Q: What does r2SCAN give for Se on N's site at the threading edge (a-type) dislocation in GaN (P63mc) (Burgers vector 1/3⟨11-20⟩, line along [0001], glide plane (1-100), core structure: 5/7 ring, one defect per 10.4 Å of line)?
A: The shortest bond length of Se at the dislocation core in the +1 charge state is 2.39 Å, the net atomic charge of Se at the dislocation core from Löwdin population analysis, charge state +1 is -0.02 e, the distance of the lowest-energy site from the dislocation core centre, charge state +1 is 3.5 Å and the excess Voronoi volume of its most stable site in the clean dislocation core, for charge state +1 is 18.4 %.